DFT results

| Formula | Symmetry | Case | Functional | Remark | Result |
|---|---|---|---|---|---|
| intermetallic AuAl₂ | No. 225 | free-standing [110] NW (diameter 0.47 nm), 4 atoms per repeat, as Al3Au | PBEsol on rescaled r2SCAN geometries | this method missed its lab check on elements' work functions; partly reconstructed from the ideal cut | workfunction ϕ 4.28 eV |
| amorphous In-Ga-Zn oxide (In:Ga:Zn = 3:1:2) | - | In atom (bonded to 6 O; to 5 O without the defect; 3.57 Å from the defect) at interstitial H (charge -1; as H on metal; nearest metals In at 1.9 Å, In at 2.0 Å, Zn at 2.3 Å, Zn at 2.8 Å and In at 3.2 Å) | r2SCAN meta-GGA | not checked against measurements; a learned potential made the glass; usually not the lowest form at this charge; without the cell's charged background, about 0.2 eV higher per unit of positive charge; with the core hole its sign may differ | In 1s binding energy shift without final-state effects, relative to the In average in the defect-free film 0.14 eV; In 1s binding energy shift without final-state effects, relative to the same atom in the absence of the defect -0.07 eV |
| reconstructed clean β-Si₃N₄(0001) | - | one impact of a neutral 75 eV Ar atom, incident along the normal, aimed at a point 0.1 Å from the highest Si atom, on a line that passes 0.10 Å from Si 0.6 Å below the top and 1.66 Å from N at the top, slab at 0 K, depths below the host's highest atom, negative above it | r2SCAN molecular dynamics | one trajectory, not a mean | shortest projectile–atom distance in the 34.6 fs snapshot 2.38 Å; shortest projectile–atom distance in the 61 fs snapshot 2.99 Å; shortest projectile–atom distance in the 84.7 fs snapshot 2.76 Å; shortest projectile–atom distance in the 108.2 fs snapshot 3.19 Å; shortest projectile–atom distance in the 130.5 fs snapshot 3.61 Å |
| Ga_As defect close to the pseudomorphic In₀.₅Ga₀.₅As-on-InP(001) interface | - | 3.8 Å into the In0.5Ga0.5As from interface 1, at a site bonded to 2 Ga + 2 In | HISS | one site in one model; one charge is only metastable; the same calculation in HSE06 missed its lab check | energy of the +2/+1 transition level relative to the valence-band edge of In₀.₅Ga₀.₅As -0.25 eV; energy of the -1/-2 transition level relative to the valence-band edge of In₀.₅Ga₀.₅As 0.91 eV |
| a-SiO₂ (4.1 OH/nm²) | - | band of the Si-O stretch of OH bonded to Si (mixed with the motion of the slab's own bonds; one mode per cell) at the reacting site before the step O-H* + O-Hf(OMe)3* → (O)2Hf(OMe)2* + MeOH (earlier: Hf(OMe)4 monomer binds at O-H and loses OMe as MeOH), 1.5 nm² cell | rev-vdW-DF2 | such values missed their lab check in r2SCAN+rVV10; one small patch, and a learned potential made the glass | harmonic vibrational frequency 932 cm-1 |
| Sn substituting for Al at the Σ5 (310)[001] symmetric tilt grain boundary in θ-CuAl2 | - | 1.1 solute atoms per nm² | LAK + Landauer transport | the same calculation in r2SCAN missed its lab check on pure metals' clean boundaries; may include another fault beside the boundary; may not be converged | change in specific resistance relative to the clean grain boundary 0.020 fΩ m²; ASR (area-specific resistance) 0.544 fΩ m²; R̄ 33.1 %; areal Landauer conductance 0.6088 ×10¹⁵ S/m² |
| SiH₂I₂ on Si-terminated NbSi₂(10-12) with 6.5 Br atoms per nm² preadsorbed | - | 1.53 nm² cell | rev-vdW-DF2 | the surface itself rearranges | longest iodine-silicon bond length in the adsorbate 2.46 Å; longest silicon-hydrogen bond length in the adsorbate 1.49 Å |
| HfSiO₄ glass | - | reaction Si-O + HCl → Si-Cl + H-O of one molecule with one Si-O bond, at one 1.65 Å bond picked as typical, with the attacked Si bonded to 4 O, and the leaving O to 1 Si and 2 Hf at angles of 125° and 137° to the bond, at the transition state | r2SCAN+rVV10 | a learned potential made the glass; the highest of 2 saddles; leaves out any barrier to the bond's final parting | interatomic distance from the attacked Si center to the leaving-group O 1.77 Å; Si–Cl distance (attacked atom to the molecule's Cl) 2.38 Å; Cl(molecule)–H(transferred) distance 2.43 Å; O(leaving)–H(transferred) distance 0.98 Å |